Simulation summary

Q: What does r2SCAN+rVV10 give for a slab model of the monoclinic HfO2 (111) surface (P21/c, free-standing, 5 cation layers) (no adsorbates) (remark: not checked against measurements)?
A: The cation layer 1 effective coordination number (layers numbered from the surface, mean of top and bottom) is 5.6, the cation layer 2 effective coordination number (layers numbered from the surface, mean of top and bottom) is 6.7 and the cation layer 3 effective coordination number (layers numbered from the surface, mean of top and bottom) is 6.7.

Task: estimate the PBEsol ΔSCF on r2SCAN+rVV10 geometries result for a surface Ga atom (bonded to 3 O and F; 3.0 Å below the surface's top heavy atom; one of 4 alike) of fluorinated β-Ga2O3(010), with 2.9 terminal F and 8.7 bridging F per nm² (remark: its lab check passed, but had no case like this; the surface is metastable, as it has a lower form).
Answer: Ga 2p3/2 relative binding energy (substrate line set to zero) 0.34 eV

Q: What does PBEsol ΔSCF on r2SCAN+rVV10 geometries give for a surface Ru atom (bonded to H and 9 Ru; level with the adsorbate-free surface's top heavy atom) beside reacted RuCpEt(CO)2 (split into C8H10ORu (on Ru) and CO (on Ru)) on clean Ru(0001) (surface coverage 0.99 nm⁻²) (remark: its lab check passed, but had no case like this; other products may be lower)?
A: The E_B(Ru 3d5/2) (E_F = 0, calibrated to one experimental line) is 279.72 eV and the Ru 3d5/2 relative binding energy (substrate line set to zero) is -0.27 eV.

Q: What does LAK on r2SCAN geometries give for an O atom (bonded to 1 In, 1 Ga and 1 Zn; 2.61 Å from the defect) at interstitial H (charge -1; as a hydroxyl; nearest metals Zn at 2.2 Å, In at 2.6 Å, Ga at 2.6 Å, In at 2.7 Å and In at 2.8 Å) in amorphous InGaZnO4 (cooled at 3 K/ps) (remark: such values missed their lab check; a learned potential made the glass; metals trap two of the electrons, and in HSE06 such forms are almost never as stable as charge +1; includes a lasting rearrangement of the glass)?
A: The nuclear quadrupole coupling constant C_Q of ¹⁷O is 4.47 MHz.

Q: What does B2GP-PLYP-D3(BJ)//ωB97X-D3(BJ) give for the gas-phase dissociative electron attachment e⁻ + tBu-dad → (CH3)3CNCHCHNC(CH2)(CH3)2⁻ (rearranged) + H (parent molecule: 1,4-di-tert-butyl-1,4-diazabutadiene) (remark: not checked against measurements)?
A: The thermochemical threshold at 0 K is 2.55 eV.

Q: What does optB88-vdW//rev-vdW-DF2 give for the surface reaction TaBr5(ads) + SiCl3(ads) → TaBr4(ads) + SiBrCl3(ads) on Si-terminated TaSi2(10-12) (remark: this method puts whole depositions too far uphill)?
A: The energy of reaction with all species adsorbed separately is 0.33 eV.

Q: What does CCSD(T)//ωB97X-D3(BJ) give for the protolytic elimination of HF from SiF4 + HCl to form SiClF3 in the gas phase?
A: The 298 K reaction enthalpy is 60.2 kJ mol⁻¹.

Q: What does r2SCAN-D4/SMD//B3LYP-D4 with 12 explicit outer waters give for the aqueous equilibrium [Hf(OH)2(H2O)6]²⁺ + HSO4⁻ + H⁺ ⇌ [Hf(SO4)(H2O)7]²⁺ + H2O (ligand, in any protonation state: sulfate) (remark: not checked against measurements, and ωB97M-V/SMD's mean absolute error on binding constants is 1.8 log units)?
A: The base-10 logarithm of the equilibrium constant at 25 °C is 6.6.

Task: estimate the HSE06 + Boltzmann transport with a constant mean free path result for hexagonal Al3CZr5 (P6_3/mcm, no. 193) (crystal structure from r2SCAN) (remark: not checked against measurements).
Answer: three-axis average of the transverse orbital MR at a field-mean free path product of 100 T nm 2.4 %, three-axis average of the transverse orbital MR at a field-mean free path product of 1000 T nm 60 %, longitudinal orbital magnetoresistance Δρ/ρ at Bℓ = 100 T nm, averaged over three axes 1.4 % and longitudinal orbital magnetoresistance Δρ/ρ at Bℓ = 1000 T nm, averaged over three axes 30 %

Task: estimate the LAK on r2SCAN geometries result for a Ga atom (with a share of the trapped electrons; neighbours O at 1.86, 1.88 and 1.90 Å; nearest metal Ga at 2.52 Å; 1.61 Å from the defect) at an O vacancy (charge 0; the missing O was bonded to 3 Ga; nearest metals Ga at 1.6 Å, Ga at 1.7 Å, Ga at 2.4 Å, Ga at 2.8 Å and Ga at 3.2 Å) in amorphous 1:4:1 indium-gallium-zinc oxide (remark: such values missed their lab check; a learned potential made the glass).
Answer: nuclear quadrupole coupling constant C_Q of ⁷¹Ga 15.7 MHz and electric field gradient asymmetry parameter 0.37

Task: estimate the r2SCAN result for the point defect C_O in rocksalt MgO (charge -2, Oh symmetry, atom: the defect's C, with 6 Mg as neighbours).
Answer: on-site IFC along the stiffest principal axis (rest of the lattice fixed) 23.1 eV/Å², intermediate principal value of the onsite force-constant tensor Φ_ii (all other atoms clamped) 23.1 eV/Å² and on-site IFC (softest axis, other atoms fixed) 23.0 eV/Å²

Task: estimate the r2SCAN result for an H atom (of a hydroxyl; nearest O at 0.983 and 1.72 Å; its O has In at 2.19 Å (which has 6 O), In at 2.20 Å (6 O)) at interstitial H (charge +1; as a hydroxyl; nearest metals In at 2.4 Å, In at 2.8 Å, In at 2.8 Å, In at 2.9 Å and Ga at 3.0 Å) in amorphous In-Ga-Zn oxide (In:Ga:Zn = 4:1:1) (remark: such values missed their lab check, which had only other elements; a learned potential made the glass).
Answer: ²H quadrupolar coupling constant (C_Q) 0.240 MHz and electric field gradient asymmetry parameter 0.09